DFT results

rhombohedral Sc2FeZn3 in R-3m, rhombohedral
functional: DFT (r2SCAN)
volume: 16.2 Å³ per atom

rhombohedral CoSnF6 in R-3, rhombohedral
functional: r²SCAN+U
B/G: 0.94
longitudinal sound velocity: 3.65 km s⁻¹
shear-wave speed c_s: 2.42 km s⁻¹
v_m: 2.65 km s⁻¹
θ_Debye: 332 K
κ_ph,min: 0.84 W/(m K)

Ag2HgSnS4 in I-42m
functional: r²SCAN+rVV10
average electron effective mass: 0.09 m_e

TiIr in Pm-3m
functional: DFT (r2SCAN)
reflectivity (450 nm): 48 %
reflectivity (550 nm): 49 %
reflectivity (633 nm): 45 %
reflectivity (650 nm): 44 %

orthorhombic LaRh5 in Imma, orthorhombic
functional: DFT (r2SCAN)
volume-normalized absorption cross section of a small nanosphere in water (400–700 nm): 12 μm²/μm³
volume-normalized absorption cross section of a small nanosphere in water (700–1350 nm): 3.2 μm²/μm³

tetragonal Pd8Ga in I4/mmm, tetragonal
functional: DFT (r2SCAN)
Im ε_inter at ħω = 0.5 eV: 103
Im ε_inter at ħω = 0.75 eV: 51
Im ε_inter at ħω = 1 eV: 35
Im ε_inter at ħω = 1.25 eV: 28
Im ε_inter at ħω = 1.5 eV: 23
Im ε_inter at ħω = 2 eV: 18

scheelite-type holmium lithium fluoride
functional: DFT (r2SCAN)
m_e* (DOS): 0.59 m_e
conduction-band effective DOS at room temperature: 1.1e+19 cm⁻³
energy difference between the first and second conduction bands: 0.44 eV
m_h*: 10 m_e
valence-band density-of-states effective mass: 22 m_e
VB effective density of states at room temperature: 2.5e+21 cm⁻³

orthorhombic Sc2ZrCo in Cmcm, orthorhombic
functional: DFT (r2SCAN)
Im ε_inter at ħω = 3 eV: 14
Im ε_inter at ħω = 5 eV: 6.8

tetragonal Ti2CrRu in P4/mmm, tetragonal, 99Ru nuclear gamma resonance (NGR) spectrum
functional: DFT (r2SCAN)
Ru Mössbauer shift δ (w.r.t. Ru metal): 0.06 mm/s
Ru Mössbauer quadrupole coupling constant e²qQ: -0.20 mm/s
V_zz at the Ru nucleus: -2.61 ×10²¹ V/m²
η of the EFG at Ru: 0.00

monoclinic TlAg2ReBr8 in P2/m, monoclinic
functional: r²SCAN+rVV10
mean atomic spin moment of rhenium including its induced spin density: 2.2 μ_B

triclinic C18H17Cl2NO5 in P1, triclinic
functional: r²SCAN+rVV10
45 component of the elastic stiffness tensor in Voigt notation: 2.2 GPa
46 component of the elastic stiffness tensor in Voigt notation: 0.6 GPa
56 component of the elastic stiffness tensor in Voigt notation: -1.9 GPa

tetragonal Ti2AgZn3 in P4/mmm, tetragonal
functional: DFT (r2SCAN)
volume-normalized absorption cross section of a small nanosphere in water (400–700 nm): 17 μm²/μm³
volume-normalized absorption cross section of a small nanosphere in water (700–1350 nm): 5.3 μm²/μm³

rhombohedral KSmIn2Br6 in R3, rhombohedral
functional: r²SCAN+rVV10
m_e* (DOS): 5.2 m_e
conduction-band effective DOS at room temperature: 3e+20 cm⁻³
energy difference between the first and second conduction bands: 0.08 eV
m_h*: 4.0 m_e
valence-band density-of-states effective mass: 6.7 m_e
VB effective density of states at room temperature: 4.4e+20 cm⁻³

monoclinic Ba8RhPt2Ag in P2/m, monoclinic
functional: DFT (r2SCAN)
Ag 4d PDOS per atom integrated over occupied states: 9.9
silver 4d band centre (filled states only, Fermi level at zero): -5.17 eV

monoclinic RbCo2ScBr8 in C2/m, monoclinic
functional: r²SCAN+U+rVV10
E_hull: 79 meV atom⁻¹
D_calc: 3.89 g cm⁻³

monoclinic SrTcO4F in C2/m, monoclinic
functional: DFT (r2SCAN)
calculated smallest direct band-gap energy E_g,dir: 3.41 eV